When an O atom (bonded to 2 In and 1 Zn; 3.51 Å from the defect) at an O vacancy (charge 0; the missing O was bonded to 3 In and 1 Zn; nearest metals Zn at 1.8 Å, In at 2.1 Å, In at 2.6 Å, In at 2.7 Å and Ga at 3.1 Å) in In-Ga-Zn oxide (amorphous, 4:2:3 metal atomic ratio) is calculated with HSE06 on r²SCAN geometries (remark: such values missed their lab check; a learned potential made the glass), the C_Q (e²qQ/h) of ¹⁷O is 2.42 MHz.
We ran r²SCAN on r²SCAN+rVV10 geometries on a free-standing HfO₂ slab (parent phase: polar orthorhombic Pca21, orientation: (001), cation layers: 6) (polar axis c, 1×2 cell, with 2 × (OH⁻ added on the positive face and H⁺ added on the negative face), doped with 1 La for Hf and 1 interstitial H per 52 Å² cell, dopants in the outermost cation layer at the polarization's negative face) (remark: not checked against measurements; sensitive to the arrangement of H) and found that its vacuum-level step change ΔΔE_vac (doped minus undoped, positive minus negative side of the polarisation) is 0.48 eV.